DFT results

| compound | symmetry | case | method | result |
|---|---|---|---|---|
| Cu₂CoS₃ | Pmmn, No. 59 | +0.5% uniaxial strain along [001] | r²SCAN | density of states within about 0.4 eV of the Fermi level 0.587 states/eV per atom |
| MnCo₂Ni | P4/mmm, No. 123 | - | MS1 | magnetic moment 1.97 μB per atom |